Computed values

r2SCAN+rVV10 run on α-cristobalite SiO2(101) surface with 4.9 single silanol groups per nm², band of the Hf-O stretch of O bonded to Hf and Si (mixed with the symmetric Si-Cl stretch of Cl bonded to Si; skeletal bend at Si bonded to three Cl and O; one mode per cell) at the reacting site after the step Hf-O-H* + SiCl4 → Hf-O-SiCl3* + HCl (earlier: HfCl4 binds at O-H and loses Cl as HCl, then H2O replaces the grafted group's Cl with OH, releasing HCl (three times)), 1.6 nm² cell (remark: not checked against measurements; the product may have lower forms) finished: infrared intensity (per cell, field normal to the surface) = 0.5 km/mol
PBEsol run on fully OH-passivated Si(111) (one group on each first-layer atom), band of the bend of OH bonded to Si (4 modes per cell) at the reacting site after the step O-H* + MoO2Cl2 → O-MoO2Cl* + HCl, 1.2 nm² cell (remark: not checked against measurements; an idealized termination; the product may have lower forms) finished: infrared intensity (per cell, field normal to the surface) = 56 km/mol
PBEsol run on (0001) surface of β-Si3N4 bearing 6.0 NH2 and 6.0 NH per square nanometer, band of the rock of CH2 bonded to C and N (mixed with the rock of CH3 bonded to C; the lower in wavenumber of 2 such; one mode per cell) at the reacting site after the step N-Hf(NH2)(NEtMe)2* + NH3 → N-Hf(NH2)2(NEtMe)* + HNEtMe (earlier: Hf(NEtMe)4 binds at N-H and loses NEtMe as HNEtMe, then NH3 replaces the grafted group's NEtMe with NH2, releasing HNEtMe), 1.5 nm² cell (remark: not checked against measurements; the product may have lower forms) finished: infrared intensity (per cell, field normal to the surface) = 0.5 km/mol